At the DFT-r2SCAN level, Mo2Ru3 (P3m1) shows a formation energy of 0.10 eV/atom.
According to DFT-PBEsol, Ir2Rh4Al3Ga3 (Pmmm) (uniaxial ε_[100] = +2.4%, ε_⊥ = 0) has an energy relative to the unstrained cell of 6.650 meV/atom and a uniaxial stress, positive in tension of 6.117 GPa.
According to DFT-HSE06, Y4AlAs5 (I4/m) has a density of states within about 0.2 eV of the Fermi level of 0.036 states/eV per atom.
According to r2SCAN+D3(BJ), SnSSe (P63mc) (+1% biaxial strain in the (0001) plane) (remark: without LO-TO splitting) has a highest zone-center phonon of 324 cm-1.
According to mBEEF, NiWAs2 (P63/mmc) has a volume of 14.7 Å³/atom.
According to DFT-PBEsol, CaPbMo2O8 (I-4) has a static dielectric constant of 16.7.
At the DFT-PBEsol level, TiMoCN (P4/mmm) shows a density of states within about 0.2 eV of the Fermi level of 0.505 states/eV per atom, a mean Fermi velocity of 6.174 10⁵ m/s, a shear modulus (Hill average) of 158.2 GPa, a Young's modulus (Hill average) of 408.0 GPa, an elastic constant C11 of 478.1 GPa and an elastic constant C12 of 348.8 GPa.
According to MACE-MPA-0+D3(BJ) (machine-learned potential), K2SeCl2Br4 (I4/m) (remark: without LO-TO splitting) has a highest zone-center phonon of 243 cm-1.
At the PET-OMat-S (machine-learned potential) level, CoPt4Zn (P4/mmm) (remark: without LO-TO splitting) shows a highest zone-center phonon of 232 cm-1.
At the SCAN+rVV10 level, InGaP2 (R3m) (R3m ordering, 25% unlike pairs) (remark: doubtful: it includes the strain energy of another functional's geometry) shows a formation energy of -0.34 eV/atom.
According to DFT-PBEsol, Ga2CS (I-42d) has a volume of 15.7 Å³/atom.
At the DFT (LDA) level, Zr4S2Se5Te (P3m1) (ε_biax = -0.5% in the (0001) plane) shows a density of states within about 0.4 eV of the Fermi level of 0.211 states/eV per atom.
At the EAM (force field) level, Fe2Co4Pd (R3m) shows a bulk modulus of 154 GPa.
According to MACE-MPA-0+D3(BJ) (machine-learned potential), copper(III) fluoride (C2/m) (under +1.5% shear between [010] and [001]) has an energy relative to the unstrained cell of 0.087 meV/atom and a shear stress of 0.145 GPa.
At the evGW@r2SCAN level, Ga4AlBP6 (P3m1) shows a theoretical smallest direct gap of 1.732 eV.
At the DFT-HSE06 level, Mg2Hg2SSe3 (P3m1) shows a volume of 27.0 Å³/atom.
At the HISS level, Mg2Sc2Pd3Pt9 (Cm) (Cm ordering, 42% unlike pairs) (remark: doubtful: it includes the strain energy of another functional's geometry) shows an energy relative to the I4/mmm order of -3.474 meV/atom.
According to rVV10, C12H12S4 (P21/c) (at a pressure of 6 GPa) (remark: doubtful: the cell isn't fully relaxed) has a lowest optical phonon at the zone centre (negative if imaginary) of 33.36 cm⁻¹.
According to DFT-HSE06, scheelite lutetium niobate (ε_biax = +1.6% in the (001) plane) has a theoretical smallest direct gap of 5.547 eV, an energy relative to the unstrained cell of 6.372 meV/atom and a mean in-plane stress, positive in tension of 5.332 GPa.
At the HISS level, Co3Ag3Sn2 (P-4m2) shows a density of states within about 0.2 eV of the Fermi level of 0.195 states/eV per atom, a spin polarisation near the Fermi level of 4.26 % and a largest spin moment on one atom of 1.959 μB.
According to DFT-r2SCAN, B5AlP5As (P3m1) (-1.5% [11-20] uniaxial strain) has a volume of 13.1 Å³/atom.
At the PET-OMAD-S (machine-learned potential) level, NbRu3 (P63/mmc) shows a bulk modulus of 267 GPa.
At the DFT-HSE06 level, CsLuZnF6 (P312) (keeping the CsScZnF6 lattice) shows a theoretical smallest direct gap of 7.764 eV.
According to SevenNet-0 (machine-learned potential), BaIrGa2 (Cmmm) has an elastic Debye temperature of 115.3 K.
According to DFT-r2SCAN, CsRbPb2Br6 (P4/mmm) has a volume of 41.6 Å³/atom.
According to DFT-PBEsol, LaCoRhPt3 (Imma) (remark: not the ground state; doubtful: two programs disagree under PBEsol) has a magnetic moment of 0.21 μB/atom.
According to DFT-r2SCAN, Hf2Pt3Cu3 (Pmmm) (at a pressure of 1.5 GPa) has a longest distance from Pt to its first shell of neighbours of 2.814 Å and a change in volume of -0.770 %.
At the DFT-r2SCAN level, Fe10Si (C2/m) (ISPIN = 1) shows a theoretical band gap of 0.00 eV.
At the rev-vdW-DF2 level, Sr2MgCl6 (C2/m) shows an electron effective mass of 0.46 m_e.
According to DFT-r2SCAN, HfZrIr6B (F-43m) has a lattice constant a of 8.067 Å, a density of 18.14 g/cm³, a mean distance to the nearest neighbour of 2.252 Å, a shortest distance from Hf to its first shell of neighbours of 2.853 Å and a longest distance from Hf to its first shell of neighbours of 2.853 Å.
At the DFT-PBEsol level, Pt2NiAl4 (R-3m) shows a formation energy of -0.88 eV/atom.
At the DFT-r2SCAN level, Ag2Al (Pnma) shows a volume of 16.4 Å³/atom.